{"formula": "F at an O vacancy near the interface of SiO2 with Si-strained Si0.5Ge0.5(001)", "case": "located in Si0.5Ge0.5, interface 1 at a distance of 0.3 Å", "xc": "hybrid DFT (HSE06)", "remark": "one site in one model; shallow levels aren't counted", "thermodynamically stable charge state for EF at the Si0.5Ge0.5 valence band maximum [e]": 1, "stable charge state for the Fermi level at the Si0.5Ge0.5 conduction band minimum [e]": -1}